Computed values

We ran PBEsol (partly with r²SCAN force constants) + T-matrix on Cu on Ga's site in wurtzite GaN (P63mc) (charge -1, 1 unpaired electron) (remark: not checked against measurements; the defect's scattering is probably a little low; a charged defect's resonance can depend on the cell's size; leaves out scattering by the defect's spin or reorientation; sensitive to a small gap between the defect's levels) and found that its first (lowest) phonon-scattering resonance frequency, from phase shifts, whether sharp or broad is 1.7 THz.

When a substitutional fluorine dopant in diamond (C) (uncharged, spin magnetic moment 1 μB) is calculated with r²SCAN + T-matrix (remark: not checked against measurements; leaves out scattering by the defect's spin or reorientation), the first (lowest) phonon-scattering resonance frequency, from phase shifts, whether sharp or broad is 9.3 THz.